DFT results

compound, symmetry, case, method, remark, result
triclinic ordered PdTe0.5Se0.5S, P1, "+1% (001) biaxial strain, out-of-plane dimension fixed", GGA-PBEsol, -, E(ε) − E(0) 2.435 meV per atom; average in-plane stress (tensile positive) 1.902 GPa
tetragonal copper(II) oxide (CuO), P42/mmc, +0.75% biaxial strain parallel to (110), PET-OMAD-S (machine-learned potential), -, E(ε) − E(0) 0.412 meV per atom; average in-plane stress (tensile positive) 0.825 GPa
Cu3Ag3In2, R-3m, -3% biaxial strain in the (10-10) plane, r2SCAN meta-GGA, doubtful, E(ε) − E(0) 12.83 meV per atom
trigonal ordered In0.75Ga0.125Al0.125N, P3m1, -1.2% biaxial strain parallel to (0001), GFN1-xTB (tight binding), -, E(ε) − E(0) 2.227 meV per atom; average in-plane stress (tensile positive) -1.881 GPa
hexagonal PdCo7, P-6m2, "+1% (10-10) biaxial strain, out-of-plane dimension fixed", MEAM (force field), -, E(ε) − E(0) 3.897 meV per atom; average in-plane stress (tensile positive) 5.144 GPa
cubic Bi2Ge2O7, Fd-3m, +1.2% axial strain in the [001] direction, GGA-PBEsol, -, E(ε) − E(0) 1.109 meV per atom; longitudinal stress in uniaxial tension (+) or compression (−) 2.695 GPa
monoclinic ordered GeSe0.25Te0.75, Cm, "[010], [001] shear strain component = +5.4%", DFT-LDA, -, E(ε) − E(0) 14.00 meV per atom; shear stress σs 3.388 GPa
orthorhombic CoMo5Ti2, Pmmm, "[100] axis strained by +3%, remaining dimensions unchanged", PET-OMat-S (machine-learned potential), -, E(ε) − E(0) 12.98 meV per atom; longitudinal stress in uniaxial tension (+) or compression (−) 8.855 GPa
RhSn2, I4/mcm, -1% biaxial strain in the (001) plane, MACE-MPA-0 (machine-learned potential), -, E(ε) − E(0) 3.045 meV per atom; average in-plane stress (tensile positive) -2.465 GPa
monoclinic NiPdGe2, P21/m, -3.6% axial strain in the [001] direction, GGA-PBEsol, doubtful, E(ε) − E(0) 6.711 meV per atom
TaNb2MoC4, Cm, +3.6% shear strain between [100] and [010], PET-OMat-S (machine-learned potential), -, E(ε) − E(0) 9.727 meV per atom; shear stress σs 7.646 GPa
pyrite platinum pernitride, -, +1% axial strain in the [001] direction, GGA-PBEsol, -, E(ε) − E(0) 2.101 meV per atom; longitudinal stress in uniaxial tension (+) or compression (−) 7.210 GPa
cubic Ni4PdTi, F-43m, "[001] axis strained by +2.4%, remaining dimensions unchanged", EAM (force field), -, E(ε) − E(0) 4.906 meV per atom; longitudinal stress in uniaxial tension (+) or compression (−) 4.973 GPa
tetragonal IrLa2O5, I4/m, "+1.6% (100) biaxial strain, out-of-plane dimension fixed", MACE-MPA-0 (machine-learned potential), -, E(ε) − E(0) 6.183 meV per atom; average in-plane stress (tensile positive) 3.968 GPa
4H-germanium, P63/mmc, +3% axial strain in the [0001] direction, r2SCAN meta-GGA, -, E(ε) − E(0) 9.342 meV per atom; longitudinal stress in uniaxial tension (+) or compression (−) 4.269 GPa
orthorhombic Al2CoCu2Nb, Pmma, +2% axial strain in the [010] direction, PET-MAD-S 1.6 (machine-learned potential), -, E(ε) − E(0) 1.907 meV per atom; longitudinal stress in uniaxial tension (+) or compression (−) 2.106 GPa
orthorhombic Pb3Sn2Si3, Amm2, +0.75% biaxial strain parallel to (001), r2SCAN meta-GGA, -, E(ε) − E(0) 0.779 meV per atom; average in-plane stress (tensile positive) 0.518 GPa
rhombohedral ordered Hg0.4Zn0.6S, R3m, -1% axial strain in the [1-100] direction, r2SCAN meta-GGA, -, E(ε) − E(0) 0.433 meV per atom; longitudinal stress in uniaxial tension (+) or compression (−) -0.626 GPa
monoclinic ZnCu2GeSTe3, Cm, +1.2% biaxial strain parallel to (001), MACE-MPA-0 (machine-learned potential), -, E(ε) − E(0) 1.273 meV per atom; average in-plane stress (tensile positive) 0.650 GPa
orthorhombic scandium(III) telluride (Sc2Te3), Fddd, "[100], [001] shear strain component = +2.4%", GGA-PBEsol, -, E(ε) − E(0) 1.546 meV per atom; shear stress σs 0.729 GPa
rhombohedral BiAlMg2O6, R3, +0.8% biaxial strain parallel to (0001), GGA-PBEsol, -, E(ε) − E(0) 1.277 meV per atom; average in-plane stress (tensile positive) 2.678 GPa
γ-indium monoselenide, -, -2.4% biaxial strain parallel to (10-10), MACE-MPA-0+D3(BJ) (machine-learned potential), -, E(ε) − E(0) 5.904 meV per atom; average in-plane stress (tensile positive) -1.367 GPa
orthorhombic ordered In0.2Ga0.8P0.8Sb0.2, Imm2, -2% biaxial strain parallel to (001), GGA-PBEsol, -, E(ε) − E(0) 7.024 meV per atom; average in-plane stress (tensile positive) -2.464 GPa
Ti2W5, C2/m, -1.6% uniaxial strain along [010], EAM (force field), -, E(ε) − E(0) 3.795 meV per atom; longitudinal stress in uniaxial tension (+) or compression (−) -4.649 GPa